{"compound": "MoSeS", "space_group": "P-6m2, No. 187", "system": "free carriers (electrons)", "method": "r2SCAN + SOC", "remark": "The undoped crystal's own electrons and holes change the coefficient by 10 μV/K or more up to 10¹⁸ per cm³ at 600 K and up to 10¹⁹ at 900 K, and the second set's often at heavier doping and lower temperature too. Those values hang on the gap, and on giving electrons and holes the same relaxation time. r2SCAN usually makes a gap too narrow. HSE06 gives these bands a gap of 0.97 eV", "thermopower S with 1e+18 carriers/cm³ at 900 K [μV/K]": -138, "thermopower S with 1e+19 carriers/cm³ at 900 K [μV/K]": -369, "thermopower S with 1e+20 carriers/cm³ at 900 K [μV/K]": -243, "thermopower S with 1e+21 carriers/cm³ at 900 K [μV/K]": -88}
{"compound": "Sr3GaP3", "space_group": "Cmce", "system": "electrons", "method": "r2SCAN + SOC", "remark": "The undoped crystal's own electrons and holes change the coefficient by 10 μV/K or more up to 10¹⁸ per cm³ at 900 K, and the second set's often at heavier doping and lower temperature too. Those values hang on the gap, and on giving electrons and holes the same relaxation time. r2SCAN usually makes a gap too narrow. HSE06 gives these bands a gap of 1.37 eV", "thermopower S with 1e+18 carriers/cm³ at 900 K [μV/K]": -549, "thermopower S with 1e+19 carriers/cm³ at 900 K [μV/K]": -381, "thermopower S with 1e+20 carriers/cm³ at 900 K [μV/K]": -199, "thermopower S with 1e+21 carriers/cm³ at 900 K [μV/K]": -75}
{"compound": "AuAsO3", "space_group": "C2/m, No. 12", "system": "hole-type charge carriers", "method": "HSE06 + SOC", "thermopower S with 1e+18 carriers/cm³ at 900 K [μV/K]": -84, "thermopower S with 1e+19 carriers/cm³ at 900 K [μV/K]": 42, "thermopower S with 1e+20 carriers/cm³ at 900 K [μV/K]": 224, "thermopower S with 1e+21 carriers/cm³ at 900 K [μV/K]": 85}
{"compound": "CaC4O4", "space_group": "I41/amd, No. 141", "system": "free carriers (electrons)", "method": "HSE06 + SOC", "thermopower S with 1e+18 carriers/cm³ at 900 K [μV/K]": -792, "thermopower S with 1e+19 carriers/cm³ at 900 K [μV/K]": -593, "thermopower S with 1e+20 carriers/cm³ at 900 K [μV/K]": -395, "thermopower S with 1e+21 carriers/cm³ at 900 K [μV/K]": -200}
{"compound": "TlTmSe2", "space_group": "R-3m", "system": "holes", "method": "HSE06", "thermopower S with 1e+18 carriers/cm³ at 900 K [μV/K]": 483, "thermopower S with 1e+19 carriers/cm³ at 900 K [μV/K]": 288, "thermopower S with 1e+20 carriers/cm³ at 900 K [μV/K]": 122}
{"compound": "CaTa2O3(PO4)2", "space_group": "C2/c, No. 15", "system": "free carriers (electrons)", "method": "r2SCAN + SOC", "thermopower S with 1e+18 carriers/cm³ at 900 K [μV/K]": -771, "thermopower S with 1e+19 carriers/cm³ at 900 K [μV/K]": -573, "thermopower S with 1e+20 carriers/cm³ at 900 K [μV/K]": -375, "thermopower S with 1e+21 carriers/cm³ at 900 K [μV/K]": -177}
{"compound": "rock-salt YP", "space_group": "Fm-3m", "system": "electrons", "method": "r2SCAN + SOC", "remark": "The undoped crystal's own electrons and holes change the coefficient by 10 μV/K or more up to 10²⁰ per cm³ at 300 K, up to 10²⁰ at 600 K and up to 10²⁰ at 900 K, and the second set's often at heavier doping and lower temperature too. Those values hang on the overlap, and on giving electrons and holes the same relaxation time. r2SCAN can close a real gap. HSE06 gives these bands no gap", "thermopower S with 1e+18 carriers/cm³ at 900 K [μV/K]": -16, "thermopower S with 1e+19 carriers/cm³ at 900 K [μV/K]": -16, "thermopower S with 1e+20 carriers/cm³ at 900 K [μV/K]": -22, "thermopower S with 1e+21 carriers/cm³ at 900 K [μV/K]": -47}
{"compound": "SrCa2(PO4)2", "space_group": "R-3m", "system": "electrons", "method": "r2SCAN + SOC", "thermopower S with 1e+18 carriers/cm³ at 900 K [μV/K]": -751, "thermopower S with 1e+19 carriers/cm³ at 900 K [μV/K]": -553, "thermopower S with 1e+20 carriers/cm³ at 900 K [μV/K]": -356, "thermopower S with 1e+21 carriers/cm³ at 900 K [μV/K]": -168}